DFT results

Formula	Symmetry	Case	Theory	Result
Cs2LiMnCl6 (cesium lithium manganese chloride)	Fm-3m	-	PBEsol+DMFT	max. long-lived d moment (PM state) 4.103 μ_B; largest equal-time local magnetic moment of any d shell 4.197 μ_B
VNi2Te6 (vanadium nickel telluride)	C2/m	-	PBEsol+DMFT	max. long-lived d moment (PM state) 2.050 μ_B; largest equal-time local magnetic moment of any d shell 2.553 μ_B
intermetallic Mn4Pt2LiCu	C222	-	PBEsol+DMFT	max. long-lived d moment (PM state) 3.777 μ_B; largest equal-time local magnetic moment of any d shell 3.887 μ_B
W2MoCrN4 (tungsten molybdenum chromium nitride)	P-6m2	-	PBEsol+DMFT	max. long-lived d moment (PM state) 0.803 μ_B; largest equal-time local magnetic moment of any d shell 2.067 μ_B; quasiparticle mass enhancement 1.427
intermetallic MnPt15	Pm-3m	-	PBEsol+DMFT	max. long-lived d moment (PM state) 4.100 μ_B; largest equal-time local magnetic moment of any d shell 4.203 μ_B
intermetallic Fe3CoPt2	P2/m	-3.6% equibiaxial strain in (010)	PBEsol+DMFT	max. long-lived d moment (PM state) 2.336 μ_B; largest equal-time local magnetic moment of any d shell 2.646 μ_B
VPt2S3Se3	Cm	fixed SnPt2S3Se3 cell	PBEsol+DMFT	max. long-lived d moment (PM state) 1.952 μ_B; largest equal-time local magnetic moment of any d shell 2.485 μ_B; quasiparticle mass enhancement 2.895
Fe4CoIn5	P4/mmm	-	PBEsol+DMFT	max. long-lived d moment (PM state) 1.571 μ_B; largest equal-time local magnetic moment of any d shell 2.178 μ_B; quasiparticle mass enhancement 3.220
TiMoS2Te2	P-6m2	-	PBEsol+DMFT	max. long-lived d moment (PM state) 0.214 μ_B; largest equal-time local magnetic moment of any d shell 1.753 μ_B; quasiparticle mass enhancement 1.123
intermetallic Sc3Zr2Co2	C2/m	at a pressure of 12 GPa	PBEsol+DMFT	max. long-lived d moment (PM state) 0.104 μ_B; largest equal-time local magnetic moment of any d shell 1.394 μ_B; quasiparticle mass enhancement 1.067
HgMnSSe	Cm	-	PBEsol+DMFT	max. long-lived d moment (PM state) 4.581 μ_B; largest equal-time local magnetic moment of any d shell 4.618 μ_B
Sn2MnTe2F2	P-4m2	-	PBEsol+DMFT	max. long-lived d moment (PM state) 4.728 μ_B; largest equal-time local magnetic moment of any d shell 4.759 μ_B